First-principles data

Within r2SCAN+SOC, skutterudite Sn$_3$Ir$_2$Se$_3$ is found to have a r2SCAN gap with SOC of 0.75 eV. Within r2SCAN+SOC, KNaZnP$_2$O$_7$ (P2$_1$/c, no. 14) is found to have a r2SCAN gap with SOC of 5.01 eV. Na$_4$ZnTeO$_6$ (C2, no. 5) was studied in r2SCAN+SOC, where its r2SCAN gap with SOC equals 2.88 eV. HgCdCl$_4$ (C2/m, no. 12) was studied in r2SCAN+SOC, where its r2SCAN gap with SOC equals 2.79 eV. PbSeBr$_6$ (R-3, no. 148) was studied in r2SCAN+SOC, where its r2SCAN gap with SOC equals 1.17 eV. C$_{13}$H$_{13}$FN$_2$O$_3$ (P-1, no. 2) was studied in r2SCAN+SOC, where its r2SCAN gap with SOC equals 2.57 eV. Within r2SCAN+SOC, C$_{14}$H$_{20}$O$_2$ (P2$_1$/c, no. 14) is found to have a r2SCAN gap with SOC of 1.71 eV. NaY2SbO6 (R3) was studied in r2SCAN+SOC, where its r2SCAN gap with SOC equals 4.08 eV. Li3LaBi2S6 (C2/m) was studied in r2SCAN+SOC, where its r2SCAN gap with SOC equals 1.76 eV. Within r2SCAN+SOC, (C$_6$H$_8$N$_4$)I$_2$ (C2/m, no. 12) is found to have a r2SCAN gap with SOC of 2.78 eV. AuRhS$_2$ (R-3m, no. 166) was studied in r2SCAN+SOC, where its r2SCAN gap with SOC equals 0.89 eV. Within r2SCAN+SOC, C$_{13}$H$_{23}$BrO (P2$_1$, no. 4) is found to have a r2SCAN gap with SOC of 4.40 eV. Ca$_2$CdBiP (Cmc2$_1$, no. 36) was studied in r2SCAN+SOC, where its r2SCAN gap with SOC equals 0.56 eV. AlCl4H4N (I41/a) was studied in r2SCAN+SOC, where its r2SCAN gap with SOC equals 5.98 eV. Within r2SCAN+SOC, Cs2TiO2S (Cmcm) is found to have a r2SCAN gap with SOC of 2.95 eV. Within r2SCAN+SOC, K$_3$MoO(SH)S$_3$ (Pmn2$_1$, no. 31) is found to have a r2SCAN gap with SOC of 2.11 eV.